| compound | space group | case | functional | remark | result |
|---|---|---|---|---|---|
| MgZnSe2 | R3m | Se vacancy, site 3a at 0 0 0.13 | r2SCAN+rVV10 with HSE06 band edges | further charges may be stable | (0/2+) level relative to the valence band maximum 1.72 eV; (0/2+) level's depth below the conduction band minimum 1.05 eV; (2-/0) level relative to the valence band maximum 2.64 eV; (2-/0) level's depth below the conduction band minimum 0.12 eV |
| Mg2Al2S5 | No. 164 | sulfur-on-aluminum antisite, optimal growth conditions for forming the defect | r2SCAN+rVV10 with HSE06 band edges | - | formation energy ΔEf with the Fermi level at the center of the bandgap 1.00 eV |
| chalcopyrite copper indium diselenide | No. 122 | selenium-on-indium antisite, optimal growth conditions for forming the defect | r2SCAN with HSE06 band edges | - | charge-state +1 formation energy (EF at the VB maximum) 0.94 eV; charge-state 0 formation energy (EF at the VB maximum) 1.34 eV; charge-state -1 formation energy (EF at the VB maximum) 2.01 eV; charge-state -2 formation energy (EF at the VB maximum) 3.22 eV |
| indium monoselenide | No. 139 | (001) surface plane, outermost layer In, subsurface Se | r2SCAN | - | outward relaxation of surface In atoms relative to the slab center -0.06 angstrom |
| rhombohedral bismuth triiodide | No. 148 | lithium in an interstitial position | r2SCAN+rVV10 with HSE06 band edges | further charges may be stable | emission linewidth at 300 K for hole capture by the 0 charge state 0.45 eV |
| Ge3SeS2 | No. 11 | sulfur-on-germanium antisite, Wyckoff position 2e at (0.34, 0.25, 0.83) | r2SCAN+rVV10 with HSE06 band edges | further charges may be stable | (2-/0) level relative to the valence band maximum 0.14 eV; (2-/0) level's depth below the conduction band minimum 0.76 eV |
| YScAl4 | No. 216 | (110) surface plane, outermost layer 2 Al, subsurface YScAl2 | r2SCAN | - | E_vac − EF 4.4 eV |
| olivine iron phosphate | - | (010) surface plane, outermost layer O, subsurface FePO2, from the bulk band edges | r2SCAN+U | - | EA 6.0 eV |
| Hf0.889Zr0.111Se2 | P-3m1 | random alloy | HSE06 | - | computed energy gap including spin-orbit interaction 0.96 eV; smallest direct gap among the calculated k-points 2.19 eV; computed band-gap bowing 0.11 eV |
| cubic Laves phase ZrIr2 | - | (311) surface plane, outermost layer Zr, subsurface 3 Ir | r2SCAN | - | E_vac − EF 4.2 eV |
| Sb2AsS2 | No. 12 | neutral arsenic vacancy, As-rich regime | r2SCAN+rVV10 | - | ΔEf 1.7 eV |
| ordered Cd0.5Zn0.5Se | No. 115 | (001) surface plane, outermost layer a half-occupied layer of Zn, subsurface Se, from the bulk band edges | r2SCAN+rVV10 | - | ionisation energy 5.7 eV |
| AgMg2InS4 | I-42m | Mg vacancy | r2SCAN with HSE06 band edges | further charges may be stable | ZPL energy for electron capture by the -1 charge state 1.23 eV; dFC (electron capture, initial charge state -1) 0.34 eV; average phonon energy for electron capture in charge state -1 33 meV; lower limit of the Huang-Rhys parameter for electron capture at q = -1 10.4; classical nonradiative multiphonon (NMP) barrier for electron capture in charge state -1 0.58 eV; vertical emission energy for radiative electron capture by the -1 state 0.89 eV |
| Zr5Si3N | No. 193 | (0001) surface plane, outermost layer a half-occupied layer of Zr2N, subsurface Zr3Si3 | r2SCAN | - | outward relaxation of surface Zr atoms relative to the slab center -0.01 angstrom; outward relaxation of surface N atoms relative to the slab center -0.39 angstrom |
| C32H28CaO14PbS4 | C2/m | (010) surface, ending in 2 H over C2S, from the bulk band edges | HSE06 | - | EA 2.2 eV |
| zinc-blende ZnSe | No. 216 | selenium vacancy complexed with indium incorporated on the zinc sublattice | HSE06 | - | pair binding energy for EF at the VBM (isolated defects minus complex) -1.16 eV; pair binding energy for EF at midgap (isolated defects minus complex) 0.65 eV; pair binding energy for EF at the CBM (isolated defects minus complex) 1.80 eV; pair binding energy for neutral defects (isolated defects minus complex) 1.32 eV |
| GaAl2As3 | No. 9 | arsenic vacancy, Wyck. 4a, frac. coords. 0.37 0.42 0.12 | r2SCAN with HSE06 band edges | further charges may be stable | (+/3+) level relative to the valence band maximum 0.18 eV; (+/3+) level's depth below the conduction band minimum 1.89 eV; (0/+) level relative to the valence band maximum 0.94 eV; (0/+) level's depth below the conduction band minimum 1.14 eV; (-/0) level relative to the valence band maximum 1.04 eV; (-/0) level's depth below the conduction band minimum 1.03 eV |
| Zn2VN3 | No. 36 | oxygen incorporated on the nitrogen sublattice, site 8b, x/a = 0.15, y/b = 0.18, z/c = 0.39 | r2SCAN with HSE06 band edges | further charges may be stable | number of unpaired electrons per defect of charge +1 0.00; number of unpaired electrons per defect of charge 0 1 |
| rubidium hexachloroplatinate | No. 225 | chlorine self-interstitial | HSE06 | - | (-/+) level relative to the valence band maximum 1.76 eV; (-/+) level's depth below the conduction band minimum 1.39 eV |
| h-BN | P63/mmc | B on N's site next to Be on B's site | HSE06 | - | pair binding energy for EF at midgap (isolated defects minus complex) 0.13 eV; pair binding energy for EF at the CBM (isolated defects minus complex) -1.93 eV; pair binding energy for neutral defects (isolated defects minus complex) 2.22 eV |
| ordered Ge0.75Si0.25 | No. 115 | Ge/Si site exchange, charge: 0 | r2SCAN | - | swap energy ΔE_swap for two nearby atoms -0.02 eV |
| A-lanthanum oxide | - | hydrogen in an interstitial position complexed with the lanthanum vacancy | PBE0 | the host may rearrange around v_La–H_i(+1); the host may rearrange around v_La–H_i(0) | (0/+) level relative to the valence band maximum 1.36 eV |
| L10 CoPt | P4/mmm | dilute Ni solute | r2SCAN | it replaces Co | solution energy E_sol at solute saturation -0.06 eV; solute relaxation volume 0.9 Å³ per solute atom; solute magnetic moment 1.0 μB |
| monoclinic hafnium oxide | - | nitrogen incorporated on the oxygen sublattice complexed with barium incorporated on the hafnium sublattice | PBE0 | - | metastable (+/2+) level relative to the valence band maximum 2.41 eV |
| Ba3Te4O11 | No. 2 | (010) surface plane, outermost layer Ba, subsurface O | r2SCAN | - | surface energy 0.4 J/m^2 |
| Bi2TeS2 | No. 160 | sulfur-on-bismuth antisite, 3a site (0, 0, 0), most favorable growth conditions for the defect | r2SCAN+rVV10 with HSE06 band edges | - | formation energy ΔEf with the Fermi level at the center of the bandgap 1.36 eV |
| Mg7NiO8 | No. 123 | (001) surface plane, outermost layer MgNiO2, subsurface Mg2O2 and, on the other side, outermost layer Mg2O2, subsurface Mg2O2 and Mg2O2 | r2SCAN+U | - | γ_avg 1.14 J/m^2; E − E_VBM of occupied surface states 0.20 eV; bulk CBM minus lowest unoccupied surface-state energy 0.59 eV; azimuthally averaged mean surface stress (tensile > 0) 3.5 N/m |
| hafnium trisulfide | No. 63 | oxygen incorporated on the sulfur sublattice, direct coordinates 0 0.72 0.25, Wyckoff symbol 4c | r2SCAN+rVV10 with HSE06 band edges | - | (2-/0) level relative to the valence band maximum 1.73 eV; (2-/0) level's depth below the conduction band minimum 0.06 eV |
| CrF5 | Pbcm | (010) surface, ending in half a plane of F over F, from the bulk band edges | r2SCAN+U+rVV10 | - | EA 8.3 eV |
| NaTi5Se8 | No. 12 | (010) surface plane, outermost layer NaTi5Se8, subsurface NaTi5Se8 | r2SCAN | - | on-site magnetic moment μ of the outermost Ti atoms 0.64 μB |
| ordered LiTa0.125Nb0.875O3 | No. 146 | lithium-on-tantalum antisite, optimal growth conditions for forming the defect | r2SCAN with HSE06 band edges | - | charge-state -4 formation energy (EF at the VB maximum) 13.47 eV |
| zircon-type ZrSiO4 | - | lanthanum incorporated on the zirconium sublattice complexed with fluorine incorporated on the oxygen sublattice | HSE06 | F_O–La_Zr(-2) has rearranged away from the named sites; the host may rearrange around F_O–La_Zr(-2); the host may rearrange around F_O(-1) | pair binding energy for F_O′ + La_Zr′ → (F_O-La_Zr)′′ (isolated defects minus complex) 0.02 eV |